Formula & Case & Functional & Remark & Kinetic energy (KE) of the substrate atoms at a simulation time of 409.3 fs [eV] & Kinetic energy (KE) of the substrate atoms at a simulation time of 535.3 fs [eV] \\
\hline
Si(100)-(2×1) with Br-saturated dimers (1 Br on each dimer Si) & one impact of a neutral 25 eV Xe atom, incident along the surface normal, on a trajectory passing 0.93 Å from the Br atom 2.1 Å above the top and 0.70 Å from the Si atom at the top, substrate at 0 K, depth measured down from the topmost host atom, negative above it & r²SCAN molecular dynamics & one trajectory, not a mean & 5.89 & 6.60 \\